Computed values

| formula | space group | system | method | remark | result |
|---|---|---|---|---|---|
| AlNbO4 | I41md | Ge substituting for Al, 1 in 6 | r2SCAN+rVV10 | - | total spin magnetic moment of the cell 0.994 μB; largest local magnetic moment (spin contribution) 0.362 μB |
| orthorhombic Sr2Au2Al intermetallic | #43 | neutral Al-on-Au antisite defect, 30-atom cell | DFT-r2SCAN | - | average outward displacement of the defect's nearest neighbors 0.041 Å; greatest distance moved by any host atom 0.361 Å |
| trigonal Sn7Ge4Si | #156 | neutral vacant Sn site (site 7 of 7), 36-atom cell | DFT-PBEsol | - | density of states N(E) averaged over approximately EF ± 0.4 eV 0.304 states/eV per atom |
| Heusler NbNi2Sn | - | (110) slab, 10.8 Å film | GAM | - | density of states N(E) averaged over approximately EF ± 0.2 eV 0.607 states/eV per atom |
| tetragonal yttrium ruthenium iridium boride YRuIrB2 | #119 | substitutional Pt on the Ru site, 1 in 5 | DFT-r2SCAN | - | density of states N(E) averaged over approximately EF ± 0.4 eV 0.279 states/eV per atom |
| orthorhombic AuAl intermetallic | #62 | substitutional Tl on the Al site, 25% Tl | PBEsol+D3(BJ) | - | density of states N(E) averaged over approximately EF ± 0.4 eV 0.266 states/eV per atom |
| monoclinic La4Pd2Ag5 intermetallic | #10 | (100) slab, 7.4 Å film | DFT-r2SCAN | - | average nearest-neighbor distance ⟨dNN⟩ 2.808 Å; film thickness measured between the outermost atomic centers 6.054 Å; closest atom–atom distance 2.707 Å |
| Ni3Ti-type TiPt3 | - | substitutional Cu on the Ti site (site 2 of 2), 1 in 8 | DFT-r2SCAN | - | lattice parameter along the a axis 5.539 Å; c lattice constant 9.023 Å; doped-site bond distance d_avg, averaged over the 12 nearest neighbours 2.774 Å; relative change in volume per atom -0.605 % |
| tetragonal Ba2MgAg7 intermetallic | #115 | neutral Mg-on-Ag antisite defect (site 4 of 5), 30-atom cell | DFT-HSE06 | - | density of states N(E) averaged over approximately EF ± 0.4 eV 0.374 states/eV per atom |
| monoclinic scandium indium gallium nitride Sc3In3Ga2N8 | #12 | neutral vacant In site (site 1 of 2), 48-atom cell | DFT-HSE06 | - | computed largest energy gap near the Fermi level 1.392 eV; computed E_gap (HOMO-LUMO) 0.000 eV; total spin magnetic moment of the cell 3 μB; largest local magnetic moment (spin contribution) 0.576 μB |
| InGaF6 | P-31c | - | DFT-HSE06 | - | computed largest energy gap near the Fermi level 6.886 eV; computed E_gap (HOMO-LUMO) 6.886 eV |
| TaSnPtS6 | Cm | - | r2SCAN+rVV10 | - | mean layer spacing 5.697 Å |
| rhombohedral W2Co3Ni3 intermetallic | #155 | (10-10) slab, 5.8 Å film | DFT-r2SCAN | - | average nearest-neighbor distance ⟨dNN⟩ 2.385 Å; film thickness measured between the outermost atomic centers 4.814 Å; closest atom–atom distance 2.291 Å |
| SrCaNiZn | R3m | (11-20) surface, 8.3 Å film | HISS | - | computed VBM–CBM gap 0.00 eV |
| TiNb | I4/mmm | (110) surface, 8.2 Å film | r2SCAN+SOC | - | density of states N(E) averaged over approximately EF ± 0.2 eV 1.307 states/eV per atom |
| orthorhombic cesium potassium silver antimonide CsKAgSb | #40 | - | DFT-r2SCAN | - | computed lowest direct bandgap 1.607 eV |
| W6Ni7 | R-3m | (10-11) surface, 8.0 Å film | DFT-r2SCAN | - | electron work function 4.59 eV |
| hexagonal calcium iridium oxide Ca5Ir3O12 | #189 | substitutional C on the O site (4-fold site), 1 in 24 | DFT-r2SCAN | - | lattice parameter along the a axis 9.384 Å; c lattice constant 3.199 Å; doped-site bond distance d_avg, averaged over the 2 nearest neighbours 1.811 Å; relative change in volume per atom 0.815 % |
| C15 ZrFe2 | #227 | neutral Zr-on-Fe antisite defect, 24-atom cell, Fe-rich | PET-OMat-S (machine-learned potential) | - | formation enthalpy 2.47 eV |
| orthorhombic W4Mo4Cr intermetallic | #69 | - | DFT-r2SCAN | - | density of states N(E) averaged over approximately EF ± 0.2 eV 0.544 states/eV per atom |
| tetragonal magnesium manganese iridium boride Mg2MnIr5B2 | #127 | - | DFT-PBEsol | not the ground state | lattice parameter along the a axis 9.355 Å; c lattice constant 2.901 Å |
| tetragonal PtCu8 intermetallic | #139 | (001) slab, 3.6 Å film | DFT-r2SCAN | doubtful | density of states N(E) averaged over approximately EF ± 0.2 eV 0.311 states/eV per atom |
| monoclinic zirconium trisulphide | #11 | substitutional Al on the Zr site, 1 in 8 | r2SCAN+rVV10 | - | lattice parameter along the a axis 5.115 Å; b 3.646 Å; c lattice constant 9.123 Å; doped-site bond distance d_avg, averaged over the 8 nearest neighbours 2.717 Å; relative change in volume per atom 1.018 % |
| orthorhombic magnesium zirconium nitride MgZr3N | #63 | neutral N self-interstitial, 30-atom cell, from the pure elements | vdW-DF-cx | doubtful: it includes the strain energy of another functional's geometry | formation enthalpy -3.47 eV |